DFT results

When one impact of a neutral 50 eV Ar atom on (2×1)-reconstructed Si0.5Ge0.5(100) surface with every dimer atom capped by a single Cl (normal incidence (polar angle 0°), impact parameter 0.1 Å to the highest atom (Cl), 0.10 Å to Cl 2.0 Å above the top and 0.75 Å to Ge at the top, slab temperature 0 K, depths below the host's topmost atom, negative above) is calculated with r2SCAN molecular dynamics (remark: one trajectory, not a mean), the kinetic energy of the projectile (at 0.8 fs) is 50.01 eV, the kinetic energy of the projectile (at 5 fs) is 49.93 eV, the kinetic energy of the projectile (at 9.2 fs) is 48.93 eV, the kinetic energy of the projectile (at 13.5 fs) is 42.19 eV, the kinetic energy of the projectile (at 18.8 fs) is 12.84 eV and the kinetic energy of the projectile (at 20 fs) is 6.58 eV. When magnesium at the Σ9 (221)[1-10] symmetric tilt grain boundary in fcc rhodium (Rh substitutional site, 0.6 Å off the boundary plane, 1 solute/0.87 nm²) is calculated with r²SCAN (remark: this method missed its lab check), the segregation energy from a substitutional site in bulk Rh (negative if bound) is 0.19 eV. We ran HSE06 (partly with r2SCAN force constants) + T-matrix and Boltzmann transport on Au on C's site in 3C-SiC in F-43m (charge +1, no free-carrier scattering) (remark: the same calculation in r2SCAN missed its lab check on dopants that give free carriers; the defect's scattering is probably a little low; rough, as its electronic state depends on the k-points; the force constants are rough) and found that its lattice thermal conductivity at 300 K (1e17 defects/cm³) is 537 W/(m K), its lattice thermal conductivity at 300 K (1e18 defects/cm³) is 510 W/(m K), its lattice thermal conductivity at 300 K (1e19 defects/cm³) is 377 W/(m K) and its lattice thermal conductivity at 300 K (1e20 defects/cm³) is 144 W/(m K). When a substitutional In impurity at the Si site (InSi) in orthorhombic TiSi (titanium monosilicide) in Pnma (rich limits from the elemental reference phases or the onset of spontaneous vacancy formation, neglecting secondary compound phases) is calculated with r²SCAN (remark: not checked against measurements), the solution energy (Ti-rich, In from bulk In) is 0.67 eV and the solution energy (Si-rich, In from bulk In) is 2.28 eV. We ran PBEsol on HSE06 geometries on a substitutional Os impurity at the Al site (OsAl) in wurtzite aluminum nitride in P6_3mc (-2 charge state, S = 3/2, near-C3v symmetry) and found that its net spin on all the Al atoms is 0.42 electrons, its net spin on all the N atoms is 0.80 electrons and its net spin on all the Os atoms is 1.78 electrons. When C on O's site with added H near the interface of amorphous SiO2 on β-Ga2O3(-201) (β-Ga2O3, d = 3.2 Å from interface 1) is calculated with HISS (remark: one site in one model; shallow levels aren't counted; the passivant doesn't stay bonded at the defect; includes a wider rearrangement of the stack; its depth differs with its charge), the stable charge with the Fermi level at the VBM of β-Ga2O3 is 7 e and the stable charge with the Fermi level at the CBM of β-Ga2O3 is -1 e. When a Zn atom (bonded to 4 O; 3.73 Å from the defect) at interstitial H (charge -1; as H on metal; nearest metals Ga at 1.6 Å, Zn at 1.8 Å, Zn at 3.0 Å, Ga at 3.4 Å and Ga at 3.4 Å) in amorphous Ga-Zn-O with Ga:Zn = 2:1 is calculated with r²SCAN (remark: such values missed their lab check; a learned potential made the glass; usually not the lowest form at this charge), the quadrupole coupling C_Q of ⁶⁷Zn is 15.3 MHz and the field-gradient asymmetry η is 0.37. When the band of the bend of OH bonded to Si (the higher in wavenumber of 2 such; 2 modes per cell) at the reacting site after the step O-SiMe3* + Sn(NMe2)4 → O-Sn(NMe2)3* + SiMe3(NMe2) (earlier: SiMe3(NMe2) binds at O-H and loses NMe2 as HNMe2) on (101) surface of α-cristobalite SiO2 with 4.9 Q³ silanols/nm² (1.6 nm² supercell) is calculated with GGA-PBEsol (remark: such values missed their lab check in r2SCAN+rVV10; the product may have lower forms), the harmonic wavenumber (intensity-weighted mean) is 1051 cm-1. We ran optB88-vdW//rev-vdW-DF2 on the reaction SiCl* → Cl* + Si* on Ni-terminated δ-Ni2Si(100) (axes b < a < c) precovered with 15.3 Si per nm² (1.05 nm² cell) (remark: the same calculation in rev-vdW-DF2 missed its lab check on clean surfaces' barriers; the surface itself rearranges; the barrier may be too high, as the path starts above the reactants' lowest state) and found that its activation barrier from the adsorbed reactant is 0.93 eV. When a surface N atom (bonded to H and 2 Si; 0.3 Å below the adsorbate-free surface's top heavy atom) beside reacted Pt(MeCp)Me3 (split into C9H15Pt (on N and Si) and H (on N)) on clean (0001) surface of β-Si3N4 (adsorbed at a surface density of 0.67 × 10¹⁴ per cm²) is calculated with r2SCAN on r2SCAN+rVV10 geometries (remark: the surface is metastable, as it has a lower form; other products may be lower), the Bader charge of N (ground state) is -1.96 e and the Bader charge of N (with the core hole, counting its charge) is -1.53 e. When gallium-doped ZrO2, antipolar orthorhombic phase (Pbca), 12.5% of cation sites doped, 3.12% of oxygen sites vacant as compensation (epitaxially strained to the (001) plane of the polar phase at 0% biaxial strain, in its own lowest-energy orientation, single Zr28Ga4O62 SQS) is calculated with GGA-PBEsol (remark: not checked against measurements), the calculated band gap (counting any defect levels) is 3.65 eV. When a complex of a substitutional Zn impurity at the Sn site and a substitutional Ta impurity at the Sn site (ZnSn–TaSn) in rutile tin dioxide (charge 0, spin 1/2, about Cs symmetry, nucleus: Sn with 6 O at 2.00 to 2.17 Å, 2.17 Å from the atom with the most spin) is calculated with PBEsol on HSE06 geometries, the net spin on the atom (in its Voronoi cell) is -0.006 electrons. We ran r2SCAN on HSE06 geometries on Al on Si's site next to Se on Si's site in diamond cubic Si in Fd-3m (charge 0, spin 1/2, about C3v symmetry, nucleus: Si with 4 Si at 2.35 to 2.36 Å, 5.83 Å from the atom with the most spin, mean of 3 alike) (remark: probably depends on the cell's size; the isotropic part lacks core polarization) and found that its isotropic ²⁹Si hyperfine coupling a is -16.1 MHz and its axial ²⁹Si hyperfine coupling b (A∥ = a + 2b) is -0.30 MHz. When a top Ti atom (originally bonded to 4 O and 2 F) carrying 3 HCOO (the surface has 3 F fewer) on fluorinated anatase TiO2(101) surface bearing 10.3 F per nm² (surface unit cell of 1.16 nm²) is calculated with r2SCAN+rVV10, the Bader charge of the Ti atom is 2.35 e, the total Bader charge of the ligands is -1.65 e, the outward displacement of the Ti atom is 0.72 Å, the length of the Ti atom's shortest bond to the surface is 1.94 Å and the number of the Ti atom's remaining bonds to the surface is 3. We ran HSE on a complex of a substitutional Zn impurity at the Ga site and a substitutional Cd impurity at the Ga site (ZnGa–CdGa) in wurtzite gallium nitride in P6_3mc (charge 0, spin 1, about C1 symmetry, nucleus: Ga with 4 N at 1.93 to 1.95 Å, 4.8 Å from the atom with the most spin) (remark: the isotropic part lacks core polarization) and found that its principal ⁶⁹Ga hyperfine value (smallest in size) is -42.1 MHz, its principal ⁶⁹Ga hyperfine value (middle in size) is -44.6 MHz and its principal ⁶⁹Ga hyperfine value (largest in size) is -44.9 MHz. We ran LAK with a full core hole on r2SCAN geometries on an O atom (neighbours Ga at 1.97 Å (which has 5 O), Zn at 1.97 Å (4 O), Zn at 1.99 Å (4 O), Zn at 2.08 Å (5 O)) in amorphous Ga-Zn-O with Ga:Zn = 1:2 (defect-free, melt-quenched sample 3, broadened by 1 eV, energy scale aligned to the experimental peak of ZnO) (remark: not checked against measurements; a learned potential made the glass) and found that its peak cross-section of the O K-edge absorption (1st of 2 peaks) is 1.33 Mb and its peak cross-section of the O K-edge absorption (2nd of 2 peaks) is 0.42 Mb.